Computed values

K3Au3P2 in R-3m by DFT (PBEsol) => density 6.15 g cm⁻³
cubic LuYCd2 in Fm-3m by r2SCAN meta-GGA => density 8.07 g cm⁻³, energy above the convex hull of competing phases 1 meV per atom, energy of cohesion 3.01 eV atom⁻¹, DOS at the Fermi level 0.69 per eV per atom
rhombohedral cesium lead trifluoride by r2SCAN meta-GGA => density 5.98 g cm⁻³, energy above the convex hull of competing phases -15 meV per atom, energy of cohesion 3.93 eV atom⁻¹; vs lab value: CsPbF3 (Pm-3m): density 6 g/cm³
rhombohedral magnesium indium selenide in R-3m by r2SCAN meta-GGA => density 4.83 g cm⁻³, energy above the convex hull of competing phases -15 meV per atom, energy of cohesion 3.30 eV atom⁻¹
rhombohedral BaHf(BO3)2 in R-3c by r2SCAN meta-GGA => density 5.53 g cm⁻³, energy above the convex hull of competing phases -40 meV per atom, energy of cohesion 6.99 eV atom⁻¹
trigonal NaSrGaH6 in P-31c by r²SCAN+rVV10 => density 2.66 g cm⁻³, energy of cohesion 2.43 eV atom⁻¹
cubic LuPdPtSn in F-43m by r2SCAN meta-GGA => density 13.29 g cm⁻³, energy above the convex hull of competing phases 38 meV per atom, energy of cohesion 5.29 eV atom⁻¹, DOS at the Fermi level 0.38 per eV per atom
orthorhombic ThP2 in Pnma by r2SCAN meta-GGA => density 7.39 g cm⁻³, energy above the convex hull of competing phases 29 meV per atom, energy of cohesion 5.48 eV atom⁻¹, DOS at the Fermi level 0.11 per eV per atom